CePd2Ga2 in P4/nmm, (100) surface, 8.4 Å film; GGA-PBEsol; mean distance to the closest neighbouring atom: 2.598 Å; film thickness (nucleus to nucleus): 6.647 Å; minimum interatomic distance: 2.437 Å
HfTiB4 in P6/mmm, Nb_Ti center, 1/4 substitution; r2SCAN meta-GGA; lattice parameter a: 3.093 Å; lattice parameter c: 6.727 Å; average nearest-neighbor distance at the 12-coordinate dopant site: 2.417 Å; relative change in volume per atom: 0.903 %
CdZnSnO4 in Imma, neutral Sn-on-Zn antisite, 28-atom cell; mBJ; calculated widest band gap in the vicinity of the Fermi level: 1.099 eV; calculated energy of the lowest unoccupied state relative to the highest occupied state: 0.555 eV
InGaSe2 in R3m; PBE+D3(BJ); lattice parameter a: 3.897 Å; lattice parameter c: 24.36 Å
GaSb in I-4m2, (100) surface, 16.3 Å thick film; PBEsol+D3(BJ) (remark: doubtful: it includes the strain energy of another functional's geometry); surface energy: 0.83 J/m2
In3NPAs in P3m1; PET-OMat-S (machine-learned potential); volume per atom: 23.8 Å^3/atom
W2MoS6 in Cm, ultrathin sheet, N = 2 layers; PBE+D3(BJ) (remark: doubtful); ionization energy: 5.26 eV
Si7C in R3; GGA-PBE; alloy formation energy referenced to the Ia-3 phases of silicon and carbon: 49.59 meV per atom
BaSrTiSnO6 in Pmmm; GGA-PBEsol; formation enthalpy: -2.77 eV per atom
cubic ReO3, W_Re center, 1/8 substitution; GGA-PBEsol (remark: doubtful); substitution energy: -2.40 eV
Cd3HgMgSe5 in Cm; GGA-PBEsol; formation enthalpy: -0.62 eV per atom
C3GeSi6 in Cm; GGA-PBEsol; lattice parameter a: 5.701 Å; b-axis lattice constant: 3.290 Å; lattice parameter c: 14.76 Å
GaAlAsSb in P3m1, (11-20) surface, 4.2 Å thick film; LAK; ionization energy: 5.51 eV
Zn4SiGe3N8 in P1; GGA-PBEsol; hole effective mass (harmonic mean over directions): 0.609 m₀; ΔE_mix vs. Pna21 ZnGeN2 and Pna21 ZnSiN2: 3.708 meV per atom
ScInN2 in P4/mmm; GGA-PBE; lattice parameter a: 3.252 Å; lattice parameter c: 4.655 Å; crystal density: 6.334 g/cm³; mean distance to the closest neighbouring atom: 2.299 Å; mean nearest-neighbour (NN) distance of indium for a coordination number of 6: 2.309 Å
LaAsTe in Pnma, v_As⁰ center, 24 atoms per supercell; GGA-PBEsol; max. displacement of host atoms: 0.115 Å